With scalar-relativistic ωB97M-V, we obtain for an isolated pair of neutral Ga and Lu atoms (lowest electronic state found, head-on collision, by centre-of-mass energy) (remark: not checked against measurements) a classical turning point at 1000 eV of 0.655 Å and a classical turning point at 3000 eV of 0.479 Å.
Calculations on a two-atom system of uncharged Ne and K in free space (lowest electronic state found, head-on collision, by centre-of-mass energy) with scalar-relativistic r²SCAN (remark: not checked against measurements) yield a classical turning point at 1 eV of 2.014 Å, a classical turning point at 3 eV of 1.750 Å, a classical turning point at 10 eV of 1.451 Å, a classical turning point at 30 eV of 1.148 Å, a classical turning point at 100 eV of 0.812 Å and a classical turning point at 300 eV of 0.593 Å.
Calculations on an isolated pair of neutral Na and Ni atoms (lowest electronic state found, head-on collision, by centre-of-mass energy) with scalar-relativistic CCSD(T) (remark: not checked against measurements) yield a classical turning point at 1 eV of 1.741 Å, a classical turning point at 3 eV of 1.570 Å, a classical turning point at 10 eV of 1.315 Å, a classical turning point at 100 eV of 0.851 Å, a classical turning point at 300 eV of 0.625 Å and a classical turning point at 1000 eV of 0.4211 Å.
Calculations on a two-atom system of uncharged N and Pt in free space (lowest electronic state found, head-on collision, by centre-of-mass energy) with scalar-relativistic Hartree-Fock (remark: not checked against measurements; lacks spin-orbit coupling, which matters here) yield a classical turning point at 3 eV of 1.456 Å, a classical turning point at 10 eV of 1.269 Å, a classical turning point at 30 eV of 1.083 Å and a classical turning point at 100 eV of 0.864 Å.